DFT results

Q: What does PW6B95-D3(BJ)//ωB97X-D3(BJ) give for the gas-phase reaction Al(CH3CH(CH3)O)(CH3)2 + Si(CH3)(OSiH3)3 → Al(CH3)3 + Si(OSiH3)3(OCH(CH3)2) (second reactant: a molecular model of a methyl; surface modeled: a low-k organosilicate) (remark: not checked against measurements; another of the model's groups binds in the highest saddle, which may lie too low)?
A: The activation enthalpy at 298 K (from separated reactants, singlet path) is 40.5 kJ/mol.

Q: What does ωB97M-V//PBE0-D3(BJ) give for the gas-phase reaction Sn(OtBu)4 + HF → SnF(OtBu)3 + tBuOH (remark: not checked against measurements; the saddle lies below the separated products; the reactants first form a complex; the barrier from the reactants' complex may be much higher)?
A: The activation enthalpy at 298 K (one step, from separated reactants) is -24.1 kJ/mol, the Gibbs energy of activation at 298 K and 1 bar (one step, from separated reactants) is 19 kJ/mol, the Gibbs energy of activation at 500 K and 1 bar (one step, from separated reactants) is 49 kJ/mol and the Gibbs energy of activation at 700 K and 1 bar (one step, from separated reactants) is 78 kJ/mol.

Q: What does PBE0-D3(BJ)//ωB97X-D3(BJ) give for the gas-phase silylation AlF3 + Si2H6 → Al(SiH3)F2 + SiH3F (remark: not checked against measurements)?
A: The activation enthalpy at 298 K (from separated reactants, singlet path) is 62.8 kJ/mol.

Task: estimate the ωB97M-V//ωB97X-D3(BJ) result for the gas-phase ligand exchange Ir(CH2CHCH2)(CO)3 + BH3 → IrH(CO)3 + BH2CH2CHCH2 (remark: not checked against measurements; a lower saddle may exist).
Answer: activation enthalpy at 298 K (from separated reactants, singlet path) 36.4 kJ/mol

Q: What does rev-vdW-DF2//PBE0-D3(BJ) give for the gas-phase reaction Al(N(CH3)2)(C2H5)2 → AlH(C2H5)2 + CH3NCH2 (remark: the same calculation in ωB97M-V missed its lab check on main-group barriers; the saddle lies below the separated products)?
A: The activation enthalpy at 298 K (one step) is 136.1 kJ/mol.

Task: estimate the ωB97M-V//ωB97X-D3(BJ) result for the gas-phase silylation Ru(C2H5)Cp(CO)2 + Si2H6 → Ru(SiH3)Cp(CO)2 + SiH3CH2CH3 (remark: not checked against measurements; part of the path wasn't followed, so the barrier may be higher).
Answer: activation enthalpy at 298 K (from separated reactants, singlet path) 166.7 kJ/mol

Q: What does PBE0-D3(BJ) give for the gas-phase reaction La(vinyl)3 → LaH(vinyl)2 + C2H2 (remark: not checked against measurements; the saddle lies below the separated products)?
A: The activation enthalpy at 298 K (one step) is 162.2 kJ/mol and the activation entropy at 298 K and 1 bar (one step) is -3 J/(mol K).

Q: What does CCSD(T)//PBE0-D3(BJ) give for the gas-phase reaction La(OtBu)3 → La(OH)(OtBu)2 + Me2C=CH2 (remark: not checked against measurements)?
A: The activation enthalpy at 298 K (one step) is 273.7 kJ/mol.

Task: estimate the r2SCAN-D4//ωB97X-D3(BJ) result for the gas-phase protolysis Ni(CH2CHCH2)Cp + N2H4 → Ni(NH2NH)Cp + CH3CHCH2 (remark: the same calculation in ωB97M-V missed its lab check on activation energies).
Answer: activation enthalpy at 298 K (from separated reactants, singlet path) 46.4 kJ/mol

Task: estimate the r2SCAN-D4//ωB97X-D3(BJ) result for the gas-phase ligand exchange TiBr4 + SiH(CH3)3 → TiHBr3 + SiBr(CH3)3 (remark: not checked against measurements).
Answer: activation enthalpy at 298 K (from separated reactants, singlet path) 93.5 kJ/mol

Q: What does r2SCAN-D4//PBE0-D3(BJ) give for the gas-phase reaction ZnHEt → ZnH2 + C2H4 (remark: not checked against measurements)?
A: The activation enthalpy at 298 K (one step) is 166.1 kJ/mol.

Q: What does r2SCAN-D4//ωB97M-V give for the gas-phase reaction Zr(nPr)4 → ZrH(nPr)3 + propene (remark: not checked against measurements; the saddle lies below the separated products)?
A: The activation enthalpy at 298 K (one step) is 87.7 kJ/mol.